Simulation summary

a shorted capacitor of polar (Pca21) HfO2 (001) between Rh(111) electrodes, 8 cation planes thick, fcc Rh strained to fit the film, abrupt single-domain model, polarization counted from cubic fluorite by PBEsol with a finer k-mesh on r2SCAN+rVV10 geometries (remark: the same calculation in HSE06 missed its lab check; the electrode is strained by up to 5.8%) -> depth of the valence-band maximum below the electrode Fermi level (P toward the interface) 1.62 eV